ordered ZrS1.75Se0.25 (space group No. 8), 2D sheet, 2 ML; TASK; computed band gap 1.8 eV